Simulation summary

At the r2SCAN with half a core hole level, an O atom (neighbours Ga at 1.84 Å (which has 4 O), Ga at 1.91 Å (5 O), Zn at 2.02 Å (5 O)) in amorphous InGaZnO4 generated with a cooling rate of 270 K/ps (quenched structure 5, no defects, broadening of 1 eV, energy axis shifted so the ZnO peak matches experiment) (remark: not checked against measurements; a learned potential made the glass) shows a σ_peak (O K-edge absorption, 1st of 3 peaks) of 1.03 Mb, an O K-edge absorption cross section at the 2nd of 3 peaks of 0.87 Mb and an O K-edge XANES intensity at the top of peak 3 of 3 (as a cross section) of 0.65 Mb.